DFT results

With harmonic transition-state theory on rev-vdW-DF2, we obtain for the loss of one O atom from adsorbed CFO to the Ir(111) surface, leaving CF* and O* (remark: this method missed its lab check on barriers) a log10(kf/s⁻¹) at 200 °C of -5.7, a log10(kf/s⁻¹) at 300 °C of -2.5, a log10(kf/s⁻¹) at 400 °C of -0.2 and a log10 of the backward rate constant in site⁻¹ s⁻¹ at 300 °C and unit coverages of -2.3.
With r2SCAN ΔSCF on r2SCAN+rVV10 geometries, we obtain for a surface In atom (bonded to 4 O, and to Cl of the adsorbate; 1.1 Å below the adsorbate-free surface's top heavy atom) beside intact adsorbed AlCl3 on bare, unpassivated amorphous InGaZnO4 (θ = 0.86 nm⁻²) (remark: its lab check passed, but had no case like this; one small patch, and a learned potential made the glass) an In 3d5/2 relative binding energy (substrate line set to zero) of 0.14 eV, an In 3d5/2 BE shift from the substrate line (initial-state part only) of 0.02 eV and a final-state (screening) contribution to the In 3d5/2 binding energy shift from the substrate line of 0.12 eV.
With LAK on r2SCAN geometries, we obtain for an O atom (bonded to 2 In, 1 Ga and 1 Zn; 2.89 Å from the defect) at interstitial H (charge +1; as a hydroxyl; nearest metals In at 2.6 Å, Zn at 2.7 Å, In at 2.7 Å, Ga at 2.7 Å and In at 2.8 Å) in amorphous In-Ga-Zn oxide (In:Ga:Zn = 3:1:1) (remark: such values missed their lab check; a learned potential made the glass; the sign means little, as η is near 1) a ¹⁷O quadrupolar coupling constant C_Q of 2.15 MHz.
Calculations on gaseous Mo(PhEt)(CO)2⁺ (doublet, cation of: dicarbonyl(ethylbenzene)molybdenum) with B2GP-PLYP-D3(BJ)//ωB97X-D3(BJ) yield an electronic energy difference E(quartet) − E(doublet) of 0.48 eV.
Calculations on Hf0.5Zr0.5O2 (Pca2₁) doped with Si at 6.25% of the cation sublattice (film orientation (111), biaxial strain -1%, one Hf15Zr15Si2O64 SQS, switching path: uniform, polar ↔ spacer layer swap) with r2SCAN+rVV10 (remark: not checked against measurements; another path to the same state is lower) yield a ferroelectric switching barrier of 37.2 meV per formula unit.
Calculations on an O atom (bonded to 1 In, 2 Ga and 1 Zn; to 2 Ga and 1 Zn without the defect; 2.44 Å from the defect) at an O vacancy (charge +2; the missing O was bonded to 1 In, 1 Ga and 1 Zn; nearest metals In at 2.2 Å, Ga at 2.5 Å, Zn at 2.7 Å, Zn at 3.0 Å and Ga at 3.8 Å) in a-In–Ga–Zn–O with cation ratio In:Ga:Zn = 1:3:2 with r2SCAN meta-GGA (remark: such values missed their lab check; a learned potential made the glass; includes a lasting rearrangement of the glass) yield a ¹⁷O quadrupolar coupling constant C_Q of -4.66 MHz and a η (EFG) of 0.07.
With HSE06 hybrid DFT, we obtain for a Cu-for-In substitution (CuIn) in cubic In3AlAs4 [P-43m] (alloy with an ordered atomic arrangement) (remark: this method missed its lab check on levels) an emission FWHM at room temperature for hole capture in charge state -2 of 0.19 eV.
Calculations on orthorhombic IrB [Cmcm] with rev-vdW-DF2 (remark: not checked against measurements) yield a harmonic formation enthalpy at 298 K of -0.207 eV/atom.
Calculations on the gas-phase reaction Al(CH3)2Cl → Al(CH3) + CH3Cl with CCSD(T)//PBE0-D3(BJ) (remark: not checked against measurements) yield a ΔH_rxn at 298 K of 344.5 kJ/mol.
With rev-vdW-DF2 with HSE06 band edges, we obtain for Na in an interstitial position (Na_i) in hawleyite (CdS) (μi = μi(pure element) for every species) (remark: a lower state may be missing; not checked against measurements) a defect formation energy E^f for a mid-gap Fermi level of -0.95 eV and a lowest-formation-energy charge state at midgap of 1 e.
With CCSD(T)//ωB97X-D3(BJ), we obtain for the gas-phase dissociation ZnH(OMe) → Zn(OMe) + H (remark: not checked against measurements) a bond cleavage energy at 0 K of 3.47 eV.
Calculations on PhSH adsorbed on bare W(110) (coverage 0.88 per nm², intact) with rev-vdW-DF2 (remark: at best metastable, as a reacted form is lower in r2SCAN+rVV10) yield a d_min(S_ads-W_surf) of 2.43 Å.
Calculations on La-substituted wurtzite Al0.67Sc0.33N (8.33% cation-site substitution) (ε = -1% (biaxial), (0001) film, Al28Sc16La4N48 SQS supercell, collective wurtzite-to-wurtzite inversion via the layered-hexagonal geometry) with DFT-LDA (remark: not checked against measurements) yield a ferroelectric switching barrier of 318.5 meV per formula unit, a ΔE(reversed − initial), same dopant site occupancy of 12.6 meV per formula unit and a spontaneous polarization Ps (half the switched charge along c) of 109.9 μC/cm2.
With RPBE//rev-vdW-DF2, we obtain for H loss from Ta(NH2)F4* to give Ta(NH)F4* and H* on the N-terminated (10-11) facet of epsilon-TaN (remark: this method puts whole depositions too far uphill) a reaction energy at infinite separation of the adsorbed species of -0.73 eV.
Calculations on the reaction CHC* + O* → C2* + OH* on the Mo(111) surface with harmonic transition-state theory on RPBE//rev-vdW-DF2 yield a log10 k_fwd (s⁻¹ per site, unit coverages) at 200 °C of 5.2, a log10 k_fwd (s⁻¹ per site, unit coverages) at 300 °C of 6.6, a log10 k_fwd (s⁻¹ per site, unit coverages) at 400 °C of 7.5 and a log10 of the backward rate constant in site⁻¹ s⁻¹ at 300 °C and unit coverages of 6.9.
Calculations on the reaction SiHOC(CH3)(CHC(CH3)(O))* → acac* + SiH* on Ni(111) (acac: acetylacetonate) with optB88-vdW//rev-vdW-DF2 (remark: not checked against measurements) yield a reaction energy at infinite separation of the adsorbed species of 0.38 eV.
Calculations on the formation of [Hf(OH)3(H2O)4]⁺(aq) from [Hf(OH)2(H2O)6]²⁺(aq) with release of H⁺ and H2O into solution with PBE0-D3(BJ)/SMD//B3LYP-D4 with no outer waters and a literature proton hydration energy (remark: the same calculation in ωB97M-V/SMD missed its lab check; the method's mean absolute error on like measurements is 4.1 log units) yield an acid dissociation constant (pKa) at 25 °C of -0.4.
With r2SCAN + transition-state theory with r2SCAN vibrations, we obtain for orthorhombic TiSi2 [Fddd] (Si-rich by 0.2 at.%, a < b < c) (remark: this method missed its lab check on diffusion in compounds; leaves out a mechanism that could be faster; a lower path may exist) an activation energy for net-transport (non-tracer) diffusion of Si along the c axis at 300 °C of 1.66 eV, a log10 of the mass-transport (non-tracer) diffusion coefficient of Si along the c axis in cm²/s at 100 °C of -25.1, a log10 of the mass-transport (non-tracer) diffusion coefficient of Si along the c axis in cm²/s at 300 °C of -17.3, a log10 of the mass-transport (non-tracer) diffusion coefficient of Si along the c axis in cm²/s at 400 °C of -15.1, a D0 of Si for net transport (not tracer), ∥ c of 0.002 cm²/s and an activation volume of the non-tracer, net-transport diffusivity of Si in the [001] direction of 0.30 atomic volumes.
With transition-state theory on optB88-vdW//r2SCAN+rVV10, we obtain for the reaction O-[C5H13O2Si]* + HfCl4 → O-HfCl3* + [C5H13O2Si]Cl at a full inhibitor layer of trimethoxy(propyl)silane (bound by Si(nPr)(OMe)3 + H* → SiC5H13O2* + CH4O; 2.8 per nm²), less one molecule per cell, on amorphous SiO2 film surface with an areal OH density of 4.1/nm² (at a gas pressure of 10 Pa, in a 1.45 nm² simulation cell) (remark: not checked against measurements; an unconfirmed saddle; one patch of a glass that a learned potential made; the slab has a lower form; with estimated vibrations) a log10(k/s⁻¹) from the adsorbed state at 250 °C of -8.1.
Calculations on substitutional P on the Rh site at the Σ3 (111)[1-10] symmetric tilt grain boundary of CsCl-type RhAl (one impurity atom per 0.61 nm²) with r2SCAN meta-GGA (remark: not checked against measurements; the solute relaxes over 1 Å off that site) yield a ΔE_seg for the lowest-energy segregation site, bulk RhAl substitutional reference (negative = attractive) of -2.20 eV.
Calculations on the C-vacancy pair (CSi–VSi) in 4H-SiC (4H polytype, charge -1, Cs symmetry, local vibrational mode: the highest of 3, mostly of atoms other than the defect's C, in a phonon gap) with r2SCAN meta-GGA (remark: its lab check passed, but had no case like this; the ground state's spin is unsure) yield a harm. freq. of 701 cm-1 and an ω_harm (¹²C → ¹³C at the defect's C) of 700 cm-1.
With DFT (PBEsol), we obtain for famatinite Cu3SbS4 (r2SCAN-relaxed structure) (remark: it has a gap, or nearly one, in some functional, so may be no metal) an average Fermi velocity of 2.85 ×10⁵ m/s.
With RPBE on rescaled r2SCAN geometries, we obtain for a freestanding (110) thin film (t = 0.7 nm) of tetragonal TiAl [P4/mmm] (indices of the four-atom cell, 5 atomic layers, both faces Al-terminated, 300 K, current along [1-10]) (remark: not checked against measurements; functionals differ widely on its moments) a width-normalised Sharvin conductance GSh/W of 7.97 G₀/nm, a ballistic Landauer conductance per cross-sectional area G/A of 0.869 ×10¹⁵ S/m², a bulk-normalized ballistic conductance per area of 1.03, a conductivity relative to bulk at the same constant relaxation time of 1.02 and a majority-spin fraction of the ballistic conductance of 54 %.
Calculations on a surface Ru atom (bonded to 9 Ru, and to Zn of the adsorbate; level with the adsorbate-free surface's top heavy atom; one of 3 alike) beside the adsorbed product of the step ZnEt* → Zn* + Et* (earlier: ZnEt2 dissociates at its bond to Et) on pristine Ru(0001) (θ = 0.99 nm⁻²) with RPBE ΔSCF on r2SCAN+rVV10 geometries (remark: its lab check passed, but had no case like this; the product may have lower forms) yield a Ru 3d5/2 binding energy (referenced to the Fermi level, calibrated to one measured line) of 279.60 eV and a Ru 3d5/2 relative binding energy (substrate line set to zero) of -0.40 eV.
Calculations on the reaction [CH3O3S]* + Mo(CO)6 → [CH3O3S]Mo(CO)5* + CO at a full inhibitor layer of methanesulfonic acid (bound by MeSO3H + NH2* → CH3SO3* + NH3; 3.4 per nm²), less one molecule per cell, on amorphous Si3N4, surface groups: 4.3 NH2/nm² + 4.3 NH/nm² (surface cell area 1.16 nm²) with r2SCAN+rVV10 (remark: one patch of a glass that a learned potential made; the slab has a lower form) yield a transition-state Mo–O distance (reacting atoms) of 2.77 Å and a transition-state Mo–C distance (reacting atoms) of 2.92 Å.
With r2SCAN+rVV10, we obtain for α-PbO2-type TiO2 with 4 Hf for Ti in 8 formula units (one quasi-random cell, stress-free, space group P1) (remark: not checked against measurements; the α-PbO2-type cell's phonons weren't tested) an average bond length dav of Ti of 1.951 Å, an effective CN of Ti atoms of 5.5, an average bond length dav of Hf of 2.069 Å and an effective CN of Hf atoms of 5.8.
With r2SCAN-D4//ωB97X-D3(BJ), we obtain for the gas-phase dissociative electron attachment e⁻ + TaF4(SMe) → TaF3(SMe)⁻ + F (remark: not checked against measurements) a 0 K thermochemical threshold energy of 4.78 eV.
Calculations on [MoO3(C6H5O)]- (solvent: water) (tetrahedral, singlet, ligand bound by 1 phenolic O; ligand, in any protonation state: phenolate) with B3LYP-D4/C-PCM with 12 explicit outer waters yield a mean bond length from Mo to the ligand's phenolic O of 1.895 Å, a Mo–oxo bond length (avg.) of 1.740 Å, a H-bond count with outer waters (solute as donor) of 0.00 and a number of H-bonds accepted by the solute from the outer waters of 5.
With r2SCAN+SOC, we obtain for CaPd3O4 [Pm-3n] (r2SCAN structure) (remark: it has a gap, or nearly one, in some functional, so may be no metal) a G/A (ballistic) across (001) of 0.0552 ×10¹⁵ S/m², a G/A (ballistic) across (110) of 0.0551 ×10¹⁵ S/m² and a G/A (ballistic) across (111) of 0.0557 ×10¹⁵ S/m².
With PBE0-D3(BJ)//ωB97X-D3(BJ), we obtain for Cl atom loss from gaseous CHCl3 to form CHCl2 (remark: not checked against measurements) a bond cleavage energy at 0 K of 3.06 eV.
With ωB97M-V//ωB97X-D3(BJ), we obtain for gaseous GeCl2(NCMe) (name: (acetonitrile)dichlorogermanium) a proportion of Cl 3p character in the vertically ionised molecular orbital of 49 %, a proportion of Ge 4s character in the vertically ionised molecular orbital of 27 %, a proportion of Ge 4p character in the vertically ionised molecular orbital of 20 % and a hole-orbital RMS radius (vertical ionisation) of 2.0 Å.
With transition-state theory on rev-vdW-DF2//r2SCAN+rVV10, we obtain for the reaction Si-H* + Hf(MeCp)2Me2 → Si-Hf(MeCp)2Me* + CH4 (Hf(MeCp)2Me2 = dimethylbis(methylcyclopentadienyl)hafnium) on Si(100)-(2×1):H with one H per dimer atom (at a gas pressure of 10 Pa, in a 1.18 nm² simulation cell) (remark: not checked against measurements) an Ea for desorption of the gaseous product (Arrhenius, 250 °C) of 0.08 eV and a 250 °C desorption rate constant of the gaseous product, as log10(k/s⁻¹) of 11.7.